CaPbCu6Al8O24 in Pm-3, No. 200, neutral O vacancy defect (VO), at the O-rich extreme by DFT (r2SCAN) → defect formation energy 1.96 eV
PdHfS2 in P3m1, No. 156, neutral S vacancy defect (VS), at the S-rich extreme by r2SCAN+rVV10 → defect formation energy 0.80 eV
B11C12N9 in P-6m2, neutral N vacancy, N-rich by DFT (r2SCAN) → defect formation energy 6.36 eV
Sb8O11 in Cm, No. 8, neutral Sb vacancy defect (VSb), at the Sb-rich extreme by r2SCAN+rVV10 → defect formation energy 1.28 eV
Cd2SnSiAs4 in I-4, No. 82, neutral Cd vacancy defect (VCd), at the Cd-rich extreme by r2SCAN+rVV10 → defect formation energy 2.27 eV
pyrochlore Gd2Ge2O7, neutral O vacancy defect (VO), at the O-rich extreme by DFT (r2SCAN) → defect formation energy 5.42 eV
CdAl4P4Se in R3m, No. 160, neutral Se vacancy defect (VSe), at the Se-rich extreme by DFT (r2SCAN) → defect formation energy 2.21 eV
K3Bi3Se4S2 in P-3m1, No. 164, neutral Bi vacancy defect (VBi), at the Bi-rich extreme by DFT (r2SCAN) → defect formation energy 3.51 eV
LiScZr2N4 in R-3m, neutral N vacancy, N-rich by DFT (r2SCAN) → defect formation energy 3.51 eV
Li2MgHfO4 in P-4m2, No. 115, neutral O vacancy defect (VO), at the O-rich extreme by DFT (r2SCAN) → defect formation energy 7.26 eV
Ta2NiPt3 in Pmm2, No. 25, neutral Ni vacancy defect (VNi), at the Ni-rich extreme by DFT (r2SCAN) → defect formation energy 1.58 eV
Lu8Zr7N6 in P-31m, No. 162, neutral N vacancy defect (VN), at the N-rich extreme by DFT (r2SCAN) → defect formation energy 4.81 eV